Ca3Ti2O7 (I4/mmm) / OFR2 / formation energy from the elements -3.2 eV per atom [expt.: Ca3Ti2O7 (Cmc21): formation enthalpy = -3950.5 kJ/mol (298 K)]
CdAl4P4Te (R3m) / PET-OMat-S (machine-learned potential) / formation energy from the elements -0.5 eV per atom
ZrCd3 (Pm-3m) / RPA@r2SCAN / formation energy from the elements -0.2 eV per atom
Hf$_5$CoZn$_4$ (P4/mmm) / r2SCAN+rVV10 / formation energy from the elements -0.2 eV per atom
LuSbO$_4$ (I4$_1$/a) / MACE-MPA-0 (machine-learned potential) / formation energy from the elements -2.5 eV per atom
ZnAl$_3$AsSe$_4$ (P1) / r2SCAN / formation energy from the elements -0.9 eV per atom
Zn$_3$SnSi$_2$O$_8$ (C2/m) / HSE06 / formation energy from the elements -1.9 eV per atom
BeZn$_3$S$_3$Se (P3m1) / LDA / formation energy from the elements -0.9 eV per atom
Sc$_2$InSe (R3m) / HSE06 (remark: doubtful: it includes the strain energy of another functional's geometry) / formation energy from the elements -1.1 eV per atom
FeNi$_3$B$_4$ (Pmm2) / LDA / formation energy from the elements -0.4 eV per atom
MnCoS2 (P-4m2) / r2SCAN+rVV10 (remark: doubtful: a missing or small moment may come from starting with too little spin, or none) / formation energy from the elements -0.5 eV per atom
Zr3Nb3N4O6 (Amm2) / PBEsol / formation energy from the elements -2.3 eV per atom
Ca$_3$AsClBr$_2$ (P4/mmm) / r2SCAN / formation energy from the elements -2.2 eV per atom
La$_2$SbSe (Imma) / TM (remark: doubtful: it includes the strain energy of another functional's geometry) / formation energy from the elements -1.7 eV per atom
CaAu$_5$ (P6/mmm) / PET-OMat-S (machine-learned potential) / formation energy from the elements -0.4 eV per atom
In8P3Sb5 (Cm), Cm order with 42% unlike pairs / MS-B86bl (remark: doubtful: it includes the strain energy of another functional's geometry) / formation energy from the elements -0.1 eV per atom